DFT results

| formula | system | method | Mn–O_carboxyl bond distance [Å] | d(Mn–OH) [Å] | r<sub>min</sub>(Mn–O<sub>water</sub>) [Å] | greatest manganese–oxygen bond length to an aqua ligand [Å] |
|---|---|---|---|---|---|---|
| [Mn(C<sub>2</sub>H<sub>3</sub>O<sub>2</sub>)(OH)(H<sub>2</sub>O)<sub>4</sub>] in aqueous solution | distorted octahedral, sextet, ligand bound by 1 carboxyl O; ligand, in any protonation state: acetate | B3LYP-D4/C-PCM with no outer waters | 2.143 | 2.043 | 2.255 | 2.445 |